Relaxed structures from a DFT study of AlCl3F adsorbed on Al/Ru-terminated RuAl(110)

They can include metastable forms and reference structures, such as a clean host or a free molecule. Learned potentials proposed many of the starting structures, and made any amorphous part.

A slab (Al33Cl3FRu32), relaxed in rev-vdW-DF2 with the first 32 atoms held:
69
Lattice="10.3674 0 0 -3.4558 9.7744 0 0 0 25" pbc="T T F"
Ru 0.864 1.222 6
Al 3.456 1.222 6
Ru 6.048 1.222 6
Al 8.639 1.222 6
Al 0 3.665 6
Ru 2.592 3.665 6
Al 5.184 3.665 6
Ru 7.776 3.665 6
Ru -0.864 6.109 6
Al 1.728 6.109 6
Ru 4.32 6.109 6
Al 6.912 6.109 6
Al -1.728 8.553 6
Ru 0.864 8.553 6
Al 3.456 8.553 6
Ru 6.048 8.553 6
Al 0 0 8.116
Ru 2.592 0 8.116
Al 5.184 0 8.116
Ru 7.776 0 8.116
Ru -0.864 2.444 8.116
Al 1.728 2.444 8.116
Ru 4.32 2.444 8.116
Al 6.912 2.444 8.116
Al -1.728 4.887 8.116
Ru 0.864 4.887 8.116
Al 3.456 4.887 8.116
Ru 6.048 4.887 8.116
Ru -2.592 7.331 8.116
Al 0 7.331 8.116
Ru 2.592 7.331 8.116
Al 5.184 7.331 8.116
Ru 0.871 1.215 10.208
Ru 6.031 1.22 10.24
Al 8.639 1.228 10.204
Al 0.003 3.663 10.2
Ru 2.601 3.661 10.208
Al 5.179 3.655 10.215
Ru 7.772 3.673 10.208
Ru -0.872 6.109 10.208
Al 1.721 6.107 10.204
Ru 4.324 6.108 10.206
Al 6.91 6.11 10.205
Ru 6.05 8.549 10.206
Al -1.719 8.561 10.215
Ru 0.861 8.569 10.24
Al 3.451 8.556 10.186
Al 3.456 1.222 10.283
Al 10.338 0.018 12.318
Al 1.747 2.43 12.316
Al 6.943 2.429 12.317
Ru -0.853 2.465 12.291
Ru 0.848 4.87 12.291
Al 3.429 4.909 12.318
Ru 6.052 4.889 12.283
Al 8.629 4.894 12.343
Al 0.024 7.306 12.317
Ru 2.626 7.332 12.265
Al 5.205 7.316 12.34
Ru 7.776 7.327 12.282
Ru 4.33 9.742 12.265
Al 5.162 0.016 12.449
Ru 4.347 2.511 12.391
Ru -0.918 9.727 12.391
F 1.91 9.646 14.461
Cl 4.355 2.758 14.935
Cl -1.149 9.637 14.936
Al 4.244 0.665 15.532
Cl 4.702 0.343 17.545

A slab (Al33Cl3FRu32), relaxed in rev-vdW-DF2 with the first 32 atoms held:
69
Lattice="10.3674 0 0 -3.4558 9.7744 0 0 0 25" pbc="T T F"
Ru 0.864 1.222 6
Al 3.456 1.222 6
Ru 6.048 1.222 6
Al 8.639 1.222 6
Al 0 3.665 6
Ru 2.592 3.665 6
Al 5.184 3.665 6
Ru 7.776 3.665 6
Ru -0.864 6.109 6
Al 1.728 6.109 6
Ru 4.32 6.109 6
Al 6.912 6.109 6
Al -1.728 8.553 6
Ru 0.864 8.553 6
Al 3.456 8.553 6
Ru 6.048 8.553 6
Al 0 0 8.116
Ru 2.592 0 8.116
Al 5.184 0 8.116
Ru 7.776 0 8.116
Ru -0.864 2.444 8.116
Al 1.728 2.444 8.116
Ru 4.32 2.444 8.116
Al 6.912 2.444 8.116
Al -1.728 4.887 8.116
Ru 0.864 4.887 8.116
Al 3.456 4.887 8.116
Ru 6.048 4.887 8.116
Ru -2.592 7.331 8.116
Al 0 7.331 8.116
Ru 2.592 7.331 8.116
Al 5.184 7.331 8.116
Ru 0.878 1.22 10.203
Al 3.453 1.211 10.216
Ru 6.05 1.223 10.212
Al 8.645 1.218 10.199
Al -0.006 3.66 10.23
Ru 2.597 3.669 10.21
Al 5.186 3.664 10.209
Ru 7.775 3.664 10.213
Ru -0.873 6.113 10.219
Al 1.723 6.113 10.199
Ru 4.319 6.103 10.21
Al 6.921 6.116 10.217
Ru 6.053 8.54 10.203
Ru 0.857 8.56 10.218
Al 3.459 8.56 10.229
Al -1.722 8.548 10.277
Al -3.392 9.729 12.246
Ru 7.797 0.062 12.313
Ru 4.3 2.443 12.282
Ru 9.452 2.401 12.315
Al 1.68 2.476 12.309
Al 6.861 2.479 12.328
Al -1.695 4.851 12.334
Ru 0.885 4.919 12.296
Al 3.47 4.877 12.348
Ru 6.042 4.906 12.282
Ru 2.569 7.3 12.296
Al -0.039 7.358 12.328
Al 5.137 7.365 12.31
Al 1.774 9.755 12.333
Ru 2.636 0.063 12.404
Ru 7.731 7.269 12.405
Cl 9.45 0.665 14.815
Cl 2.637 0.306 14.927
Cl 7.496 7.196 14.928
Al -2.702 9.249 15.652
F -2.77 9.299 17.302

A slab (Al33Cl3FRu32), relaxed in rev-vdW-DF2 with the first 32 atoms held:
69
Lattice="10.3674 0 0 -3.4558 9.7744 0 0 0 25" pbc="T T F"
Ru 0.864 1.222 6
Al 3.456 1.222 6
Ru 6.048 1.222 6
Al 8.639 1.222 6
Al 0 3.665 6
Ru 2.592 3.665 6
Al 5.184 3.665 6
Ru 7.776 3.665 6
Ru -0.864 6.109 6
Al 1.728 6.109 6
Ru 4.32 6.109 6
Al 6.912 6.109 6
Al -1.728 8.553 6
Ru 0.864 8.553 6
Al 3.456 8.553 6
Ru 6.048 8.553 6
Al 0 0 8.116
Ru 2.592 0 8.116
Al 5.184 0 8.116
Ru 7.776 0 8.116
Ru -0.864 2.444 8.116
Al 1.728 2.444 8.116
Ru 4.32 2.444 8.116
Al 6.912 2.444 8.116
Al -1.728 4.887 8.116
Ru 0.864 4.887 8.116
Al 3.456 4.887 8.116
Ru 6.048 4.887 8.116
Ru -2.592 7.331 8.116
Al 0 7.331 8.116
Ru 2.592 7.331 8.116
Al 5.184 7.331 8.116
Ru 0.873 1.218 10.219
Al 3.447 1.215 10.216
Ru 6.049 1.228 10.21
Al 8.645 1.218 10.199
Al 0.006 3.671 10.229
Ru 2.592 3.667 10.213
Al 5.182 3.667 10.209
Ru 7.77 3.662 10.21
Ru -0.877 6.11 10.202
Al 1.723 6.113 10.2
Ru 4.318 6.108 10.213
Al 6.915 6.12 10.217
Al 3.453 8.545 10.229
Ru 6.054 8.545 10.219
Ru 0.859 8.565 10.202
Al -1.734 8.557 10.277
Al -0.064 7.376 12.245
Ru 7.799 0.031 12.296
Ru 4.326 2.424 12.282
Ru 9.482 2.411 12.295
Al 1.695 2.48 12.334
Al 6.897 2.454 12.348
Al -1.679 4.854 12.309
Ru 0.916 4.929 12.314
Al 3.507 4.851 12.328
Ru 6.068 4.887 12.283
Ru 2.57 7.268 12.315
Al 5.138 7.349 12.334
Al -3.417 9.747 12.328
Al 1.775 9.74 12.309
Ru 2.637 0.062 12.404
Ru 7.732 7.267 12.404
Cl 0.932 6.675 14.809
Cl 2.871 0.138 14.928
Cl 7.741 7.02 14.928
Al -0.744 7.858 15.65
F -0.669 7.808 17.301

A slab (Al33Cl3FRu32), relaxed in rev-vdW-DF2 with the first 32 atoms held:
69
Lattice="10.3674 0 0 -3.4558 9.7744 0 0 0 25" pbc="T T F"
Ru 0.864 1.222 6
Al 3.456 1.222 6
Ru 6.048 1.222 6
Al 8.639 1.222 6
Al 0 3.665 6
Ru 2.592 3.665 6
Al 5.184 3.665 6
Ru 7.776 3.665 6
Ru -0.864 6.109 6
Al 1.728 6.109 6
Ru 4.32 6.109 6
Al 6.912 6.109 6
Al -1.728 8.553 6
Ru 0.864 8.553 6
Al 3.456 8.553 6
Ru 6.048 8.553 6
Al 0 0 8.116
Ru 2.592 0 8.116
Al 5.184 0 8.116
Ru 7.776 0 8.116
Ru -0.864 2.444 8.116
Al 1.728 2.444 8.116
Ru 4.32 2.444 8.116
Al 6.912 2.444 8.116
Al -1.728 4.887 8.116
Ru 0.864 4.887 8.116
Al 3.456 4.887 8.116
Ru 6.048 4.887 8.116
Ru -2.592 7.331 8.116
Al 0 7.331 8.116
Ru 2.592 7.331 8.116
Al 5.184 7.331 8.116
Ru 0.88 1.212 10.213
Al 3.455 1.224 10.218
Ru 6.057 1.225 10.205
Al 8.65 1.224 10.204
Al -0.005 3.656 10.215
Ru 2.587 3.672 10.21
Al 5.178 3.663 10.21
Ru 7.764 3.668 10.212
Ru -0.871 6.101 10.199
Al 1.733 6.126 10.205
Ru 4.322 6.107 10.22
Al 6.919 6.128 10.226
Al 3.446 8.536 10.233
Ru 6.048 8.549 10.22
Ru 0.852 8.568 10.202
Al -1.739 8.546 10.265
Al -0.039 7.346 12.244
Ru 7.786 0.025 12.29
Ru 4.329 2.434 12.293
Ru 9.49 2.427 12.303
Al 1.71 2.462 12.334
Al 6.904 2.452 12.347
Al -1.7 4.87 12.319
Ru 0.892 4.893 12.276
Al 3.488 4.862 12.335
Ru 6.057 4.886 12.286
Ru 2.566 7.275 12.35
Al 5.152 7.346 12.344
Al -3.442 9.76 12.323
Al 1.761 9.759 12.3
Ru 2.615 0.046 12.355
Ru 7.76 7.298 12.417
F -0.663 9.739 14.671
Cl -2.461 7.177 14.944
Cl 1.12 7.151 14.852
Al -0.66 8.28 15.559
Cl -0.601 8.533 17.635

A slab (Al33Cl3FRu32), relaxed in rev-vdW-DF2 with the first 32 atoms held:
69
Lattice="10.3674 0 0 -3.4558 9.7744 0 0 0 25" pbc="T T F"
Ru 0.864 1.222 6
Al 3.456 1.222 6
Ru 6.048 1.222 6
Al 8.639 1.222 6
Al 0 3.665 6
Ru 2.592 3.665 6
Al 5.184 3.665 6
Ru 7.776 3.665 6
Ru -0.864 6.109 6
Al 1.728 6.109 6
Ru 4.32 6.109 6
Al 6.912 6.109 6
Al -1.728 8.553 6
Ru 0.864 8.553 6
Al 3.456 8.553 6
Ru 6.048 8.553 6
Al 0 0 8.116
Ru 2.592 0 8.116
Al 5.184 0 8.116
Ru 7.776 0 8.116
Ru -0.864 2.444 8.116
Al 1.728 2.444 8.116
Ru 4.32 2.444 8.116
Al 6.912 2.444 8.116
Al -1.728 4.887 8.116
Ru 0.864 4.887 8.116
Al 3.456 4.887 8.116
Ru 6.048 4.887 8.116
Ru -2.592 7.331 8.116
Al 0 7.331 8.116
Ru 2.592 7.331 8.116
Al 5.184 7.331 8.116
Ru 0.869 1.228 10.222
Al 3.44 1.208 10.229
Ru 6.044 1.225 10.215
Al 8.649 1.228 10.231
Al -0.008 3.646 10.229
Ru 2.591 3.664 10.231
Al 5.191 3.675 10.195
Ru 7.784 3.659 10.213
Ru -0.859 6.106 10.215
Al 1.735 6.119 10.195
Ru 4.325 6.116 10.203
Al 6.916 6.101 10.207
Ru 6.041 8.542 10.2
Al -1.724 8.563 10.231
Ru 0.855 8.558 10.213
Al 3.447 8.554 10.207
Ru 4.379 2.446 12.264
Al 6.941 2.439 12.331
Ru 0.847 4.943 12.264
Al 3.468 4.904 12.306
Ru 6.041 4.883 12.299
Al 8.636 4.865 12.344
Ru 2.591 7.322 12.299
Al 5.18 7.324 12.341
Ru 7.756 7.297 12.287
Al -0.013 7.356 12.331
Ru 4.296 9.743 12.287
Al 1.709 9.763 12.344
Al 6.897 9.752 12.272
Ru 9.509 2.423 12.395
Al 1.755 2.481 12.384
Ru -0.883 9.772 12.395
F 2.059 2.909 14.4
Cl 9.574 2.008 14.935
Cl -1.292 9.694 14.934
Al 1.306 1.842 15.543
Cl 1.633 2.3 17.553
